Computed values

r2SCAN meta-GGA gives a (12-2)-oriented triclinic MnFe4Ga surface (space group P-1) a surface energy of 2.04 J/m2.
r2SCAN meta-GGA predicts that the (010) surface of CuMgInTe3 (space group Cm) has a surface energy of 0.35 J/m2.
r²SCAN+rVV10 predicts that the (100) surface of Bi2ScS4Br (space group Pnma) has a surface energy of 0.39 J/m2.
r²SCAN+rVV10 gives a (110)-oriented orthorhombic K5AsS4Br2 surface (space group Amm2) a surface energy of 0.31 J/m2.
r2SCAN meta-GGA predicts that a (101)-oriented monoclinic NaTaS5 surface (space group P21/c) has a surface energy of 0.18 J/m2.
r2SCAN meta-GGA gives a (20-21)-oriented hexagonal Mg7Sn surface (space group P-6m2) a surface energy of 0.67 J/m2.
r²SCAN+rVV10 predicts that a (11-20)-oriented rhombohedral ScInTe3 surface (space group R3m) has a surface energy of 0.59 J/m2.
r2SCAN meta-GGA gives a (331)-oriented cubic TiCr2 surface (space group Fd-3m) (NSP calculation) a surface energy of 3.39 J/m2.
r2SCAN meta-GGA gives a (011)-oriented orthorhombic Hf2ZrZnN surface (space group Cmcm) a surface energy of 2.03 J/m2.
r²SCAN+rVV10 predicts that a (101)-oriented tetragonal CaGa2SnAs4 surface (space group I-42m) has a surface energy of 0.70 J/m2.
r2SCAN meta-GGA predicts that a (010)-oriented pyroxene-type BiGaO3 surface (remark: may be polar) has a surface energy of 1.99 J/m2.
r2SCAN meta-GGA predicts that the (100) surface of Cd6PtO8 (space group Fm-3m) has a surface energy of 0.93 J/m2.
r2SCAN meta-GGA gives a (101)-oriented monoclinic Ca2Si2As3P surface (space group C2) a surface energy of 0.67 J/m2.
r2SCAN meta-GGA predicts that a (100)-oriented monoclinic CaTe2O5 surface (space group P21/c) has a surface energy of 0.33 J/m2.
r²SCAN+rVV10 predicts that a (110)-oriented orthorhombic Au4HgIn3 surface (space group Pmm2) has a surface energy of 0.80 J/m2.
r²SCAN+rVV10 gives a (211)-oriented chalcopyrite lithium gallium telluride surface a surface energy of 0.53 J/m2.
r2SCAN meta-GGA gives the (001) surface of rorisite (calcium fluorochloride) a surface energy of 0.15 J/m2.
r²SCAN+rVV10 gives a (01-12)-oriented rhombohedral HoAu3Al7 surface (space group R-3c) a surface energy of 1.59 J/m2.
GGA-PBEsol gives the (011) surface of Y2Ni2Sn (space group Immm) (no spin) a surface energy of 1.43 J/m2.
r2SCAN meta-GGA gives a (105)-oriented tetragonal La2Mn2O3Se2 surface (space group I4/mmm) (remark: may be polar) a surface energy of 0.98 J/m2.
r2SCAN meta-GGA predicts that a (110)-oriented monoclinic Sr2BiTaO6 surface (space group C2/m) (remark: perhaps lowered by a distortion) has a surface energy of 0.70 J/m2.
r2SCAN meta-GGA predicts that a (10-11)-oriented hexagonal ScTi surface (space group P-6m2) has a surface energy of 1.39 J/m2.
r2SCAN meta-GGA predicts that a (10-13)-oriented hexagonal Dy2NiAs2 surface (space group P63/mmc) (NSP calculation) has a surface energy of 1.31 J/m2.
r2SCAN meta-GGA gives a (101)-oriented orthorhombic TaVB3 surface (space group Cmcm) a surface energy of 2.68 J/m2.
r²SCAN+rVV10 gives a (110)-oriented cubic Mg3CdSe4 surface (space group P-43m) a surface energy of 0.60 J/m2.
r2SCAN meta-GGA gives a (0001)-oriented trigonal Sr9Pb3N2 surface (space group P-3m1) a surface energy of 0.50 J/m2.
r²SCAN+rVV10 predicts that a (21-1)-oriented monoclinic ZrW4O12 surface (space group P21/c) (different surface termination) has a surface energy of 0.98 J/m2.
r²SCAN+rVV10 predicts that a (301)-oriented tetragonal Pt4Au5 surface (space group I4/mmm) has a surface energy of 1.59 J/m2.
r²SCAN+rVV10 predicts that a (0001)-oriented rhombohedral Sr2PCl surface (space group R-3m) (remark: may be polar) has a surface energy of 0.86 J/m2.
r2SCAN meta-GGA gives the (110) surface of orthorhombic strontium zirconate (SrZrO3) (space group Cmcm) a surface energy of 1.32 J/m2.
r2SCAN meta-GGA predicts that a (101)-oriented tetragonal MgBeS2 surface (space group I-42d) has a surface energy of 0.78 J/m2.
r2SCAN meta-GGA predicts that a (102)-oriented orthorhombic WFeB surface (space group Pnma) has a surface energy of 3.23 J/m2.